Calculated properties

hexagonal Ta2MoN3 (#189) was studied in GGA-PBE, where its net magnetic moment μ equals 0.06 μB per atom.